The (11-20) surface of HfWC in P3m1 (7.7 Å film) was studied in DFT (PBEsol), where its γ<sub>surf</sub> equals 3.23 J/m^2.
the Ag<sub>2</sub>S (010) surface in Cmcm, no. 63 (slab thickness = 6.9 Å) was studied in PET-OMAD-S (machine-learned potential), where its γ<sub>surf</sub> equals 0.21 J/m^2.
Within SevenNet-l3i5 (machine-learned potential), the Ti<sub>2</sub>WNbO<sub>8</sub> (001) surface in Immm, no. 71 (slab thickness = 3.4 Å) is found to have a γ<sub>surf</sub> of 0.97 J/m^2.
Within PET-MAD-S 1.6 (machine-learned potential), the ordered PtGe<sub>0.5</sub>Si<sub>0.5</sub> (010) surface in P2<sub>1</sub>/m, no. 11 (slab thickness = 7.4 Å) is found to have a γ<sub>surf</sub> of 1.41 J/m^2.